DFT results

Compound  Space group  Method  Remark  Result
LaRuBr  No. 164  r2SCAN+rVV10  the magnetic order is undecided  site magnetic moment (max.) 0.43 μ_B; saturation magnetisation μ_0M_s 0.06 T; magnitude of the spin polarisation P at the Fermi energy 29 %; E(lowest non-FM order) − E(FM) 0.0 meV per magnetic atom
Cs₂TlYBr₆  No. 225  HSE06  -  calculated smallest direct band-gap energy Eg,dir 4.40 eV
Li₃Sr₃H₇I₂  No. 99  PBEsol  -  E_form -0.70 eV atom⁻¹
BeTiO₃  No. 26  r²SCAN  -  E_form -3.09 eV atom⁻¹
BaSrIn4P4  P-3m1  r2SCAN with spin-orbit coupling  -  r2SCAN+SOC band gap 0.60 eV
Sc2(CN2)3  R-3c  HSE06  -  calculated smallest direct band-gap energy Eg,dir 4.71 eV
V-phase Sc₂AlSi₂  -  PBEsol  -  fully quasi-harmonic average linear thermal expansivity at 300 K using the PBEsol functional 11.0 ppm/°C; fraction of the positive thermal expansion canceled by negative-Grüneisen modes at 300 K (PBEsol) 0.0 %; mean linear CTE mismatch vs 8 × 10⁻⁶/K (300–1000 K, PBEsol) 3.6 ppm/°C
Th₃In₅  No. 63  PBE  -  smallest principal value of the plasma frequency tensor 2.35 eV; maximum plasma frequency over all directions 2.54 eV; RMS Fermi velocity vF,rms 3.35 10⁵ m/s; product of bulk resistivity and electron mean free path 29.8 10⁻¹⁶ Ω m²; resistivity × electron MFP, best axis 27.0 10⁻¹⁶ Ω m²; ρ0λ along the worst transport axis 32.3 10⁻¹⁶ Ω m²
Pd₂Cd₂In  No. 127  PBEsol, fully quasi-harmonic  -  fully quasi-harmonic average linear thermal expansivity at 300 K using the PBEsol functional 13.7 ppm/°C
MgTiN₂  No. 59  r²SCAN  -  vertical energy spacing from the valence band edge to the next band below 0.12 eV; smallest vertical gap to the next band up among states near the conduction band edge 1.83 eV; minimum VB1–VB2 splitting over states near the VBM 0.06 eV; heavier-carrier mean m* 0.40 m0
BiAsO₄  No. 88  r²SCAN  -  highest zone-centre vibrational wavenumber excluding the longitudinal-optical (LO) shift 808 cm^-1; phonon frequency ω of the strongest Raman-active mode with 700 < ω < 1400 cm⁻¹ 808 cm^-1; scattering efficiency S of the strongest band at Raman shifts from 700 to 1400 cm⁻¹ 384.9 10⁻⁹ per cm and steradian; differential Raman cross-section per unit volume summed over all non-LO lines between 700 and 1400 cm⁻¹ 607.2 10⁻⁹ per cm and steradian; Raman area ratio A_peak/A_total (strongest peak within 700–1400 cm⁻¹ over full spectrum) 37 %
LuYAl₂O₆  No. 26  DD-r2SCANH with spin-orbit coupling  -  DD-r2SCANH minimum direct gap minus fundamental gap 0.08 eV